DFT results

[SCAN] Sc2PSe (space group C2/m): density of states within about 0.4 eV of the Fermi level = 0.384 states/eV per atom